| Compound | Space group | Case | Functional | Remark | Result |
|---|---|---|---|---|---|
| NaBa2O6Br | Fm-3m | - | MACE-MPA-0 (machine-learned potential) | - | bulk modulus 71 GPa |
| Zr7TaSi8 | Cm | - | r²SCAN | - | density 6.270 g/cm³; mean distance to the nearest neighbour 2.577 Å; lattice constant a 10.55 Å; lattice constant b 7.571 Å; lattice constant c 6.927 Å; β of the conventional cell 90.31 ° |
| Y2WMoSi2C | Cm | +1% uniaxial strain along [001] | SCAN | - | density of states within about 0.2 eV of the Fermi level 0.240 states/eV per atom |
| Sn4PbHgSe6 | C2/m | - | LDA | doubtful: it includes the strain energy of another functional's geometry | formation energy -0.37 eV per atom |
| monoclinic YZnIn | C2/m, no. 12 | - | r²SCAN | - | shortest distance from In to another atom 2.684 Å |
| cubic Hf2Co6B | Fm-3m, no. 225 | -0.75% (001) biaxial strain | PBEsol | - | computed band gap 0.00 eV |
| rhombohedral Sb3S4 | R-3m, no. 166 | - | mBEEF | - | density of states within about 0.2 eV of the Fermi level 0.374 states/eV per atom |
| tetragonal ordered InAs0.875Sb0.125 | P-4m2, no. 115 | - | PBEsol | without LO-TO splitting | highest zone-center phonon frequency 217 cm⁻¹ |
| Li2CsAsI6 | R-3 | - | PBEsol | - | volume 41.1 Å³ per atom |
| chalcopyrite-type CuPN2 | - | -2.4% (001) biaxial strain | HSE06 | - | computed band gap 3.42 eV |
| V3Fe | Pm-3n | - | r²SCAN | - | bulk modulus 231 GPa |
| tetragonal Ir3Co | I4/mmm, no. 139 | - | HSE12s | - | density of states within about 0.2 eV of the Fermi level 0.425 states/eV per atom; spin polarisation near the Fermi level 0.22 %; largest spin moment on one atom 2.546 μB |
| monoclinic sodium bichromate | C2/m, no. 12 | - | HSE06 | - | computed band gap 3.77 eV |
| Zr2Hf2S7Se | Cm | - | HSE06 | - | computed band gap 1.13 eV |
| monoclinic CoPdNi4 | C2/m, no. 12 | - | EAM (force field) | - | volume 11.7 Å³ per atom |
| tetragonal tin monoxide | I4/m, no. 87 | -2.4% (100) biaxial strain | rev-vdW-DF2 | - | hole mass (harmonic mean over directions) 0.867 m_e; energy relative to the unstrained cell 4.484 meV/atom; mean in-plane stress, positive in tension -1.274 GPa |
| monoclinic Ca2Pt2GaSn3 | Cm, no. 8 | external pressure of 0.5 GPa | HSE12s | - | computed band gap 0.00 eV |
| tetragonal Y3Sc2Al2N7 | I4/mmm, no. 139 | - | PET-OMat-S+D3(BJ) (machine-learned potential) | - | formation energy -1.61 eV per atom |
| AgSb2S4 | R-3m | - | r2SCAN+D3(BJ) | - | computed band gap 0.00 eV |
| monoclinic AgAlSe2O8 | C2/m, no. 12 | external pressure of 2 GPa | r²SCAN | - | mean electron effective mass 0.46 electron masses |
| trigonal ordered Mg0.5Zn1.5CuSi | P3m1, no. 156 | - | PET-OMat-S (machine-learned potential) | - | bulk modulus 68 GPa |
| hexagonal LiZrPd2 | P63/mmc, no. 194 | - | HSE06 | - | formation energy -0.69 eV per atom |
| tetragonal CrAl4 | I4/m, no. 87 | ↑↓↑↓ spin stacking of (001) planes | vdW-DF-cx | - | density of states within about 0.4 eV of the Fermi level 0.526 states/eV per atom; largest spin moment on one atom 0.740 μB |
| monoclinic CrGaSe3 | P21/m, no. 11 | FM state | HSE06 | - | computed band gap 1.40 eV |